a-InGaZnO4, hydroxyl's H at interstitial H (charge -1; with two electrons trapped on metals) / r²SCAN (remark: such values missed their lab check, which had only other elements; a learned potential made the glass; some sites may ionize in a larger cell; some sites aren't minima in HSE06; most sites include a lasting rearrangement of the glass; most sites are probably less stable than at charge +1) / size of the quadrupole coupling C_Q of ²H (mean over 63 sites): 0.241 MHz / size of the quadrupole coupling C_Q of ²H (lowest of 63 sites): 0.149 MHz / size of the quadrupole coupling C_Q of ²H (highest of 63 sites): 0.307 MHz / scatter (1σ) of the size of the quadrupole coupling C_Q of ²H (over 63 sites): 0.038 MHz / size of the quadrupole coupling C_Q of ²H (mean over the 4 sites where its O is bonded to 2 Ga): 0.218 MHz / size of the quadrupole coupling C_Q of ²H (mean over the 3 sites where its O is bonded to 2 Ga and 1 Zn): 0.255 MHz